Calculated properties

HSE06 gives ZnAg₂SiSe₂Te₂ (space group C2, no. 5) (under uniaxial strain of +2% in the [100] direction) a calculated band gap Eg of 1.20 eV.
r²SCAN gives Ba3V2O8 (space group R-3m) (+1% biaxial strain in the (0001) plane) a harmonic average of the effective mass of holes over crystal directions of 2.322 m₀, an E_strained − E_unstrained of 1.037 meV per atom and a mean in-plane stress σ∥ (positive = tensile) of 1.236 GPa.
rSCAN gives Hg₃PbS₄ (space group P4̄3m, no. 215) (remark: doubtful: it includes the strain energy of another functional's geometry) a ΔHf of -0.29 eV atom⁻¹.
HSE06+D3(BJ) predicts that C8H8Fe2N8O4S2 (space group P-1) (remark: doubtful: a label or description may not fit the structure that was computed; without LO-TO splitting) has a top zone-centre optical mode of 3245 1/cm.
GGA-PBEsol gives K5PtCuO2 (space group P4/mmm) (on the lattice of K5PtAuO2) a K0 of 24 GPa.
LDA predicts that COS (space group R3m, no. 160) (at p = 1 GPa) has a lowest zone-centre optic mode frequency (negative when imaginary) of 135.9 1/cm.
r2SCAN0 predicts that Ag₆Si₂O₇ (space group P2/c, no. 13) (remark: doubtful: the cell may not be fully relaxed) has a strong optical absorption onset E_onset at 10 μm⁻¹ of 3.675 eV, a reflectivity at 589 nm of 12.72 % and an absorption index k at 589 nm of 0.000.
HSE06 gives RhYP (space group I4₁md, no. 109) a ΔHf of -1.49 eV atom⁻¹.
r2SCAN+D4 predicts that C12H8N2O4 (space group P-1) (remark: doubtful) has a harmonic average of the effective mass of holes over crystal directions of 4.648 m₀.
GGA-PBEsol gives shandite-type In₂Ni₃Se₂ (under uniaxial strain of +1% in the [11̄00] direction) a mean atomic volume of 16.7 Å³/atom.
GGA-PBEsol gives MnPd₈ (space group I4/mmm, no. 139) a mean atomic volume of 14.4 Å³/atom.
r2SCAN+rVV10 gives VHf₂S₅Te (space group P3m1, no. 156) (with the lattice vectors of Hf₂TaS₅Te) an electronic DOS in a window of about ±0.2 eV centered on the Fermi energy of 0.320 states/eV per atom, a spin polarisation near the Fermi level of 77.03 % and a largest local magnetic moment (spin contribution) of 1.400 Bohr magnetons.
GGA-PBEsol gives BaLaNiSbO6 (space group Cm) (on the lattice of BaLaNiBiO6) a largest local magnetic moment (spin contribution) of 1.545 Bohr magnetons.
r²SCAN predicts that PbSr₂O₂S₂ (space group C2/m, no. 12) has a ΔHf of -1.91 eV atom⁻¹.
HSE06 gives Ni₂GeS₄ (space group Fd3̄m, no. 227) (under biaxial strain of +3% in the (001) plane) (remark: doubtful: the cells may differ in a second way, such as a distortion that only some of them made, so their differences needn't come from the stated change) a mean atomic volume of 16.4 Å³/atom.
HSE12s+SOC gives Sc4AsSe3 (space group I4/mmm) a calculated band gap Eg of 0.00 eV.